DFT results

Compound & Space group & System & Theory & Theoretical lowest direct bandgap [eV] & experimental value \\
\hline
SnBiSbTe4 & R3m, No. 160 & atomically thin sheet, thickness 1 layer & PBE0 & 1.620 & - \\
Na2Au2TeSe & Amm2, No. 38 & (0 1 0) face, 7.0 Å slab & DFT-PBE & 1.407 & - \\
InGaS2 & R3m & sheet, 2 layers & HSE06@PBE & 2.303 & - \\
SnSSe & P63mc, No. 186 & atomically thin sheet, 4 layers thick & r2SCAN+D3(BJ) & 1.109 & - \\
wurtzite CdS & - & - & HSE06@PBE & 1.969 & band gap 2.5 eV (298 K) \\
SrCa2MgPb2 & Pmn21, No. 31 & (1 0 0) face, 5.1 Å slab & DFT-PBEsol & 0.340 & - \\
Cd2ZnTe3 & P3m1, No. 156 & (11-20) face, 4.5 Å slab & DFT-PBEsol & 2.102 & - \\
SnGeO4 & I-4m2 & (100) surface, 7.8 Å film & HSE06@PBE & 3.662 & - \\
γ-Y2Si2O7 & P21/c & (010) surface, 16.2 Å film & DFT-PBEsol & 4.240 & - \\
Ge3Si2C & Cm & (010) surface, 7.2 Å film & DFT-PBEsol & 0.355 & - \\
NaAgH2F4 & C2/m, No. 12 & (0 1 0) face, 5.3 Å slab & HSEsol & 4.794 & - \\
CsRbPtCl6 & F-43m, No. 216 & (1 1 0) face, 14.7 Å slab & DFT-PBEsol & 1.810 & - \\